{"formula": "CoAl4", "sg": "R-3m", "case": "(10-11) surface, 7.3 Å film", "xc": "PBE", "computed bandgap [eV]": 0.00}